r²SCAN predicts that a (0001)-cut slab of Co (thickness ≈ 14 Å) has an electronic density of states near the Fermi level (within about 0.2 eV) of 0.741 states/eV per atom, a spin polarization near the Fermi level of -65.50 % and a maximum spin magnetic moment on a single atom of 2.000 μ_B.

RPBE gives a (11-20)-oriented surface of ordered Ta0.5Nb0.5C (#187) (slab thickness = 9.1 Å) an electronic density of states near the Fermi level (within about 0.2 eV) of 0.555 states/eV per atom.

PBE gives a two-dimensional crystal of orthorhombic Te2W (thickness of 2 layers) an electronic density of states near the Fermi level (within about 0.2 eV) of 0.184 states/eV per atom.

PBEsol predicts that a (101)-cut slab of AgO (t ≈ 8 Å, outermost O atoms replaced with Se) has an electronic density of states near the Fermi level (within about 0.2 eV) of 0.373 states/eV per atom.

PBE predicts that a (110)-oriented surface of rock-salt CTi (#225) (slab thickness = 6.1 Å) has an electronic density of states near the Fermi level (within about 0.2 eV) of 0.237 states/eV per atom.

RPBE+SOC predicts that a (10-11)-cut slab of Zr (t ≈ 10 Å, outermost Zr atoms replaced with Hf) has an electronic density of states near the Fermi level (within about 0.2 eV) of 1.419 states/eV per atom.

LDA gives a (010)-oriented surface of FeB-type SiTi (slab thickness = 7.3 Å) an electronic density of states near the Fermi level (within about 0.2 eV) of 0.712 states/eV per atom.

PBEsol predicts that the (100) surface of Cu3Si (I4/mmm) (5.4 Å film) has an electronic density of states near the Fermi level (within about 0.2 eV) of 0.419 states/eV per atom.

r2SCAN+SOC gives ordered W0.5Mo0.5 (#65) an electronic density of states near the Fermi level (within about 0.2 eV) of 0.468 states/eV per atom.

revPBE+D3(BJ) gives a (111)-oriented surface of Mg3Sn (#221) (slab thickness = 7.7 Å) (remark: doubtful) an electronic density of states near the Fermi level (within about 0.2 eV) of 0.387 states/eV per atom.

PBEsol gives a (11-20)-oriented surface of δ-NW (#187) (slab thickness = 8.5 Å) an electronic density of states near the Fermi level (within about 0.2 eV) of 0.531 states/eV per atom.

optB88-vdW gives the (0001) surface of alpha-Ti (P63/mmc) (15.8 Å film) an electronic density of states near the Fermi level (within about 0.2 eV) of 1.305 states/eV per atom.

r²SCAN gives a (100)-oriented surface of CoCu2 (#139) (slab thickness = 4.9 Å) an electronic density of states near the Fermi level (within about 0.2 eV) of 0.683 states/eV per atom, a spin polarization near the Fermi level of -54.17 % and a maximum spin magnetic moment on a single atom of 1.970 μ_B.

rev-vdW-DF2 predicts that the (100) surface of Co2ZrSi2 (I4/mmm) (3.7 Å film) has an electronic density of states near the Fermi level (within about 0.2 eV) of 0.887 states/eV per atom.

PBEsol gives ordered Ta0.6Nb0.4C (#71) an electronic density of states near the Fermi level (within about 0.2 eV) of 0.333 states/eV per atom.

PBEsol gives a (010)-oriented surface of CN2Ta3 (#8) (slab thickness = 7.4 Å) an electronic density of states near the Fermi level (within about 0.2 eV) of 0.542 states/eV per atom.

PBEsol predicts that the (010) surface of AuIn2Sn2 (Fmm2) (4.9 Å film) has an electronic density of states near the Fermi level (within about 0.2 eV) of 0.511 states/eV per atom.

revPBE gives a (10-10)-oriented surface of C3HfTi2 (#164) (slab thickness = 10.9 Å) an electronic density of states near the Fermi level (within about 0.2 eV) of 0.467 states/eV per atom.

MS2 gives a (110)-oriented surface of AlFe (#221) (slab thickness = 10.1 Å) an electronic density of states near the Fermi level (within about 0.2 eV) of 0.445 states/eV per atom, a spin polarization near the Fermi level of -23.08 % and a maximum spin magnetic moment on a single atom of 2.283 μ_B.

vdW-DF-C09 gives a (11-20)-oriented surface of LaY (#187) (slab thickness = 7.1 Å) an electronic density of states near the Fermi level (within about 0.2 eV) of 1.518 states/eV per atom.

PBE gives a (100)-oriented surface of Cu2NiSn (#40) (slab thickness = 4.3 Å) (remark: doubtful) an electronic density of states near the Fermi level (within about 0.2 eV) of 0.677 states/eV per atom.

PBEsol predicts that the (100) surface of TiNbO4 (Cmmm) (9.9 Å film) has an electronic density of states near the Fermi level (within about 0.2 eV) of 0.434 states/eV per atom.

LDA (VWN) gives a (111)-oriented surface of Cu3Au-type Pt3Zn (slab thickness = 8.9 Å) an electronic density of states near the Fermi level (within about 0.2 eV) of 0.915 states/eV per atom.

r²SCAN gives a (001)-oriented surface of rock-salt NZr (#225) (slab thickness = 4.6 Å) an electronic density of states near the Fermi level (within about 0.2 eV) of 0.486 states/eV per atom.